With ωB97M-V//ωB97X-D3(BJ), we obtain for I atom loss from gaseous SnClI3 to form SnClI2 (remark: not checked against measurements) a BDE(0 K) of 2.24 eV.
Calculations on the reaction Hf(OiPr)4 → C12H27HfO4* + H* (by C-H scission; Hf(OiPr)4 = tetraisopropoxohafnium) on clean C54-TiSi2(001) surface (in-plane cell area 1.57 nm², pressure of the gas 10 Pa) with transition-state theory on rev-vdW-DF2//r²SCAN+rVV10 (remark: this method missed its lab check on sticking probabilities; the slab has a lower form; with estimated vibrations) yield a log10(k_rev/s⁻¹) at 250 °C of 11.0 and a log10 of the reaction probability per impingement at T = 250 °C of 0.0.
With HSE06 on r²SCAN geometries, we obtain for an In atom (neighbours O at 2.05, 2.09, 2.12, 2.21, 2.40 and 2.42 Å; nearest metal Zn at 3.12 Å; 3.22 Å from the defect) at interstitial H (charge 0; as H on metal; nearest metals Zn at 1.8 Å, Ga at 2.2 Å, Zn at 2.4 Å, Zn at 2.6 Å and Ga at 2.7 Å) in a-InGaZnO4 (cooling rate 3 K/ps) (remark: a learned potential made the glass; this form is never the stable one in HSE06) a s-projected atomic spin population (PAW sphere) of -0.001 electrons, a p-orbital spin population in the atom's PAW sphere of -0.001 electrons and a d component of the site-projected spin magnetisation (PAW sphere) of 0.000 electrons.
With PBE0-D3(BJ)/SMD//B3LYP-D4 with no outer waters, we obtain for the aqueous equilibrium [MoO2F3(OH)]²⁻ + HF ⇌ [MoO2F4]²⁻ + H2O (remark: not checked against measurements, and ωB97M-V/SMD's mean absolute error on binding constants is 8.1 log units) a log_10 K (25 °C) of 7.8.
With DFT-r2SCAN, we obtain for β-phase Ga2O3 (C2/m) at a doping level of 3.2×10²¹ cm⁻³ (Ce substituting for 8.33% of the Ga atoms) (r2SCAN cell dimensions of the dopant-free crystal, periodic neutral dopants on 6-coordinate sites with O ligands, spin-orbit effects excluded) (remark: not checked against measurements; dopant states pin the Fermi level, so the carrier count is an estimate) a Fermi level position above the CBM of 0.597 eV.
With HSE06-D3//r²SCAN+rVV10, we obtain for NF3 adsorbed on α-cristobalite SiO2(101) with 2.4 × 10¹⁴ OSiMe3 and 2.4 × 10¹⁴ OH per cm² (coverage 0.61 per nm², reacted: split into CH3NF2 (with CH3 from the surface, unbound) and F (on Si), 1 F-N bond opened) (remark: not checked against measurements; one of several forms of this termination; other products may be lower) a reactive adsorption energy relative to the gas-phase molecule (negative = exothermic) of -3.62 eV.
Calculations on the Vac_C–Cl_C complex in 4H-SiC in P6_3mc (global-minimum configuration found for each charge state) with DD-r²SCAN (remark: its two charges lie on unlike sites or axes; not checked against measurements) yield a (3+/2+) thermodynamic transition level above the valence band edge of 1.11 eV, a pressure coefficient of the energy separation from the VBM up to the (+3/+2) level of -7 meV/GPa and a pressure coefficient of EC − ε(+3/+2) of 10 meV/GPa.
Calculations on an In atom (bonded to 5 O; 3.19 Å from the defect) at interstitial H (charge -1; as H on metal; nearest metals Ga at 1.6 Å, Ga at 2.1 Å, Ga at 3.1 Å, In at 3.2 Å and In at 3.2 Å) in amorphous oxide with a metal composition of In:Ga:Zn = 3:1:1 with HSE06 on r²SCAN geometries (remark: such values missed their lab check, which had only other elements; a learned potential made the glass; usually not the lowest form at this charge) yield a QCC C_Q for In-115 of 328 MHz.